* GeSc2Te4 (#119), (100) surface, 14.6 Å thick: DFT-r2SCAN valence band maximum below the vacuum level 4.8 eV
* WO2F2 (tungsten difluoride dioxide) (#63), two-dimensional (2D) nanosheet, 1-layer: DFT (LDA) valence band maximum below the vacuum level 8.8 eV
* LaBiOSe2 (P4/nmm), (100) surface, 4.1 Å film: PBE+D3 valence band maximum below the vacuum level 5.3 eV
* AlBN2 (#156), (11-20) surface, 8.6 Å thick: DFT-PBEsol valence band maximum below the vacuum level 5.2 eV